Task: estimate the HSE06 hybrid DFT result for Nb on Hf's site in monoclinic HfO2 (P21/c) (net spin 1 μB at charge 0 and 2 μB at charge -1).
Answer: mass-weighted lattice relaxation ΔQ between the 0 and -1 charge states 1.49 amu^½ Å and max. atomic displacement, 0/-1 0.11 angstrom